rev-vdW-DF2 predicts that the (11-20) facet of RuSrGe3 in P63/mmc (9.2 Å slab) has a work function of 4.21 eV.

N12 gives the (010) facet of AlCuNi in Cmcm (17.6 Å slab) a work function of 4.47 eV.

HSEsol predicts that a film, in (110) orientation, of Au4PdCa5 (with a thickness of about 8 Å) has a work function of 2.91 eV.

HSE predicts that the (10-10) surface of Sc3Ru3BP2 in P-62m (5.6 Å film) has a work function of 3.51 eV.

r²SCAN-L predicts that the (001) surface of Pt2Pd8Sn in C2/m (11.9 Å film) has a work function of 4.86 eV.

LDA predicts that a sheet of Nb2CSe2 in R-3m (3 layers) (remark: doubtful: the differences between the cells may be largely numerical noise or rounding) has a work function of 5.29 eV.

GGA-PBEsol gives the (110) facet of MoSrF6 in Fm-3m (9.2 Å slab) a work function of 4.28 eV.

GGA-PBEsol gives the (010) facet of Rh2Ta in Cmmm (6.0 Å slab) a work function of 4.84 eV.